Mg6NbGa12 (R-3) by r2SCAN meta-GGA → interband ε2 (3 eV) 16, interband ε2 (5 eV) 3.6
CaRhTeO6 (P312) by r2SCAN shifted to the HSE06 gap → refractive index at long wavelengths 2.26, electronic permittivity 5.12, refractive index at 589 nm 2.11, birefringence at long wavelengths 0.409, birefringence at 589 nm 1.688, onset of direct absorption at 1 per μm 1.76 eV
Zr2TiNi4As4 (Pm) by r2SCAN meta-GGA → plasma frequency 0.96 eV, rms Fermi velocity 1.88 ×10⁵ m/s, resistivity times mean free path 109 ×10⁻¹⁶ Ω m², lowest plasma frequency 0.71 eV, highest plasma frequency 1.15 eV, resistivity times mean free path along best axis 77.6 ×10⁻¹⁶ Ω m²
La4NiIn12 (Im-3m) by r2SCAN meta-GGA → interband ε2 (0.5 eV) 99, interband ε2 (0.75 eV) 69, interband ε2 (1 eV) 52, interband ε2 (1.25 eV) 37, interband ε2 (1.5 eV) 38, interband ε2 (2 eV) 25
SrLaAgAu (Amm2) by r2SCAN meta-GGA → colour CIELAB (L*) 76, colour CIELAB (a*) 7, colour CIELAB (b*) 3, colour CIELAB (C*) 7
WP3O9 (Cc) by r2SCAN+U → Curie Weiss temperature -0.63 K
TaNb2Te6 (C2/m) by r2SCAN+rVV10 → states at Fermi level with spin-orbit coupling 0.50 per eV per atom
Sc4Pt3Au (R-3m) by r2SCAN meta-GGA → reflectance (450 nm) 18 %, reflectance (550 nm) 45 %, reflectance (633 nm) 62 %, reflectance (650 nm) 64 %
Rb2AgPuCl6 (I4/m) by r2SCAN+U → mean Bader charge (Rb) 0.89 e, mean Bader charge (Ag) 0.65 e, mean Bader charge (Pu) 2.03 e, mean Bader charge (Cl) -0.74 e
NaLiV2O6 (C2/c) by r2SCAN + spin-orbit coupling → valence spin splitting 0.00 meV, valence spin splitting coefficient α 0.00 eV Å, conduction spin splitting 0.00 meV, conduction spin splitting coefficient α 0.00 eV Å
Sc3Mg2Al (P4/mmm) by r2SCAN meta-GGA → elastic constant (C11) 82.7 GPa, elastic constant (C12) 46.4 GPa, elastic constant (C13) 52.0 GPa, elastic constant (C33) 70.8 GPa, elastic constant (C44) 72.7 GPa, elastic constant (C66) 59.2 GPa
Sr2ScAu3Sn4 (P-4m2) by r2SCAN meta-GGA → wavelength (dip in reflectance) 480 nm, reflectance (dip in reflectance) 44 %
SrTm2S4 (Pnma) by r2SCAN meta-GGA → distance to the next valence band 0.06 eV
NaRhGeO4 (Imma) by r2SCAN meta-GGA → elastic constant (C44) 89.3 GPa, elastic constant (C55) 95.1 GPa, elastic constant (C66) 39.6 GPa
Cu6InO8Cl (Fm-3m) by r2SCAN meta-GGA → quadrupole coupling size (In) 31.9 MHz, highest NQR line (In) 5.29 MHz, field gradient Vzz (Cl) -0.43 ×10²¹ V/m², field gradient's asymmetry (Cl) 0.93, quadrupole coupling size (Cl) 0.858 MHz, highest NQR line (Cl) 0.487 MHz
PaFe3B (Pm-3m) by r2SCAN meta-GGA → colour CIELAB (L*) 77, colour CIELAB (a*) 0.00, colour CIELAB (b*) -2, colour CIELAB (C*) 2